DFT results

(100)-oriented Ag2Au2La surface (space group I4/mmm), 8.0 Å slab
functional: LDA
electron work function: 3.94 eV

PdPt7Ge3Si5 (space group Pm), neutral Pd on the Ge site (next to 2 Ge, 2 Pd and 4 Pt), supercell size: 32 atoms
functional: PBEsol
density of states within about 0.4 eV of the Fermi energy: 0.251 states/eV per atom

(010)-oriented TlCs2As surface (space group P21/m), 7.5 Å slab
functional: HSE06
EA: 1.66 eV

In6AlGaPtO8 (space group F-43m)
functional: PBEsol
refractive index difference ne − no: 0.000

ZrPbTl2S4 (space group C2/c), neutral Zr on the Pb site, supercell size: 32 atoms
functional: r²SCAN
remark: doubtful: the moment doesn't fit the electron count, so bands are partly filled on this k-mesh
net μ_spin per cell: 1.889 μ_B
largest local magnetic moment (spin contribution): 0.558 μ_B

CuBa2H6 (space group I4/mmm)
functional: r²SCAN
average volume per atom: 13.4 Å3/atom

(10-10)-oriented Cu3Ge surface (space group P63/mmc), 13.6 Å slab
functional: HSE06
calculated bandgap: 0.00 eV

ZnGePAs (space group Cc), substitutional Se on the P site, 1-in-8 replacement
functional: r²SCAN
remark: doubtful
substitutional energy: 0.59 eV

(110)-oriented SnPb5S6 surface (space group P2/m), 3.6 Å slab
functional: r²SCAN
mean NN distance: 2.624 angstrom
z_max − z_min of the slab's atomic positions: 3.133 angstrom
shortest interatomic distance: 2.530 angstrom

Mo2Sc2C3 (space group P-1)
functional: PET-OMAD-S (machine-learned potential)
average volume per atom: 12.6 Å3/atom

Hf3GaO (space group Cmcm)
functional: SOGGA
density of states within about 0.4 eV of the Fermi energy: 0.498 states/eV per atom

CuGe3As4 (space group Pmn21)
functional: LDA
average volume per atom: 21.8 Å3/atom

(110)-oriented InZnNiPd surface (space group F-43m), 6.5 Å slab
functional: PBEsol
density of states within about 0.2 eV of the Fermi energy: 0.497 states/eV per atom

AlIn3Sb4 (space group R3m), substitutional Cd on the In site (site 3 of 3), 16.7% Cd substitution
functional: r²SCAN
lattice parameter along the a axis: 4.531 angstrom
cell length c: 45.26 angstrom
⟨dNN⟩ (dopant site, 4-fold coordination): 2.825 angstrom
change in average atomic volume: -0.535 %

Ni2V5Ta (space group P-4m2)
functional: HSE12s
density of states within about 0.4 eV of the Fermi energy: 0.850 states/eV per atom

(100)-oriented Ag2MgGeSe4 surface (space group I-4), 8.9 Å slab
functional: PBEsol
EA: 4.62 eV

Sn3InAg12 (space group P4/mmm)
functional: PBEsol
density of states within about 0.4 eV of the Fermi energy: 0.318 states/eV per atom

(010)-oriented ScSbTe surface (space group Pnma), 8.1 Å slab
functional: HSE06
remark: doubtful
calculated bandgap: 0.26 eV

Sn3RuY (space group I4mm)
functional: PBEsol
remark: without LO-TO splitting
highest phonon wavenumber at q = 0 (without LO–TO splitting): 268 cm⁻¹

In3AuBa (space group I4mm), neutral Ba on the In site (4-fold site), 25-atom host supercell, chemical potentials taken from the elemental phases
functional: r²SCAN
formation energy E_f: 0.56 eV

Ba2TaAs3 (space group Cmcm), (100) surface, 6.4 Å film
functional: PBEsol
calculated bandgap: 0.00 eV

Cd2SeTe (space group Cm)
functional: PBEsol
average volume per atom: 31.1 Å3/atom

AlMo6Ti (space group Pm-3)
functional: BEEF-vdW
density of states within about 0.4 eV of the Fermi energy: 0.692 states/eV per atom

(101)-oriented Ti6C2N surface (space group P42/mnm), 8.7 Å slab
functional: MS-PBEl
calculated bandgap: 0.00 eV